At the TASK level, the (110) surface of NbPd (P4/mmm) (7.9 Å film) shows a work function Φ of 3.9 eV. According to optPBE-vdW, tetragonal yttrium niobium silicide YNbSi(1 0 0) (I4/mmm) (7.9 Å thick film) has a work function Φ of 3.7 eV. According to optB88-vdW, trigonal intermetallic Mg₃Y₂Au₄(0001) (P3̄m1) (9.5 Å thick film) has a work function Φ of 3.3 eV. According to vdW-DF2, the (110) surface of Ti5Pd3 (P4/mmm) (10.2 Å film) has a work function Φ of 3.7 eV. At the PBEsol+D3 level, tetragonal intermetallic Mg₃Zn₂In(1 1 0) (P4/mmm) (6.9 Å thick film) (remark: doubtful: the cells may differ in a second way, such as a distortion that only some of them made, so their differences needn't come from the stated change) shows a work function Φ of 4.0 eV. According to SOGGA, tetragonal lanthanum nickel ruthenium germanide LaNiRuGe₂(1 0 0) (I4̄m2) (8.1 Å thick film) (remark: doubtful: the cells may differ in a second way, such as a distortion that only some of them made, so their differences needn't come from the stated change) has a work function Φ of 4.0 eV. At the PBEsol level, a (11-20) film of Ca2Mg2Cu (about 8 Å thick (on the ordered crystal's own axes), with Ba for the outermost Ca) shows a work function Φ of 2.8 eV. At the PBEsol level, a (100) film of calcium scandium selenide CaScSe₂ (parent-cubic {110} orientation, with a thickness of about 8 Å) shows a work function Φ of 2.9 eV. According to r2SCAN+rVV10, monoclinic lanthanum nickel silicide La₃Ni₄Si₂(0 1 0) (C2/m) (8.0 Å thick film) has a work function Φ of 3.5 eV. According to SOGGA, tetragonal gold indium antimonide Au₃InSb₂(0 0 1) (I4/mmm) (8.6 Å thick film) has a work function Φ of 4.6 eV. At the r2SCAN level, the (11-20) surface of Sr2RhGa (R3m) (6.4 Å film) shows a work function Φ of 2.9 eV. At the PBEsol level, rhombohedral intermetallic SrMg₂Rh(112̄0) (R3m) (9.2 Å thick film) shows a work function Φ of 3.2 eV. At the HSE06+D3(BJ) level, a sheet of monoclinic Se₂Te₂TiZr (P2/m) (number of layers: 3) shows a work function Φ of 5.1 eV. At the HSE06 level, a (110) film of intermetallic Ti₃V (thickness t ≈ 11 Å) shows a work function Φ of 3.2 eV. At the HISS level, the (010) surface of La2CuSi2 (C2/m) (6.3 Å film) shows a work function Φ of 3.3 eV. At the HISS level, tetragonal intermetallic Mg₅Ni(1 0 1) (P4/mmm) (9.0 Å thick film) shows a work function Φ of 3.3 eV. At the PBEsol level, a (010) film of intermetallic ZrRuIn (thickness ≈ 12 Å, indexed as {001} in the underlying tetragonal cell, Cd substituted for the outermost In) shows a work function Φ of 3.7 eV. According to r2SCAN, tetragonal cobalt silicide Co₃Si(1 0 1) (I4/mcm) (6.0 Å thick film) has a work function Φ of 4.9 eV. According to HSE06, a (11-20) film of intermetallic MnCuGa (thickness t ≈ 8 Å) (remark: doubtful) has a work function Φ of 4.5 eV. At the r2SCAN+SOC level, tetragonal intermetallic SrCuIn₃(1 0 0) (I4mm) (4.5 Å thick film) shows a work function Φ of 3.6 eV. At the MS1 level, the (010) surface of TaV5C6 (C2/m) (8.9 Å film) shows a work function Φ of 4.3 eV. According to BEEF-vdW, ε-dititanium nitride(1 1 0) (6.9 Å thick film) has a work function Φ of 3.7 eV. According to HSE03, orthorhombic intermetallic ZrNb₂Mo₂(0 0 1) (Cmcm) (9.3 Å thick film) has a work function Φ of 4.5 eV. According to r2SCAN, the (1 0 0) facet of orthorhombic GdNiO₃ (gadolinium nickelate) (Pnma) (10.9 Å thick film) has a work function Φ of 5.7 eV. According to HSE06, a (110) film of Au3Sn2Sb (about 13 Å thick (on the ordered crystal's own axes), with In for the outermost Sn) has a work function Φ of 4.2 eV. According to HSE06, tetragonal intermetallic YZn₂Ga₂(1 0 0) (P4/nmm) (8.1 Å thick film) has a work function Φ of 4.2 eV. At the PBEsol level, orthorhombic intermetallic MgSc₆Ir₅(0 0 1) (Immm) (6.9 Å thick film) shows a work function Φ of 3.9 eV. At the HISS level, a sheet of TaSn3S4Se4 (Pm) (1 layer) (remark: doubtful) shows a work function Φ of 5.5 eV. According to LDA, monoclinic platinum palladium silicide PtPdSi₂(0 1 0) (P2₁/m) (5.3 Å thick film) has a work function Φ of 4.8 eV. According to HSE06, the (112̄0) facet of hexagonal TaAs (tantalum arsenide) (P6₃/mmc) (10.0 Å thick film) has a work function Φ of 4.4 eV. At the PBEsol level, the (11-20) surface of TaSi2C3 (P3m1) (5.6 Å film) shows a work function Φ of 4.4 eV. According to HISS, monoclinic nickel germanide Ni₅Ge(1 0 0) (C2/m) (11.0 Å thick film) (remark: doubtful: the run may have ended in a false, metastable or unconverged electronic or spin state) has a work function Φ of 4.0 eV.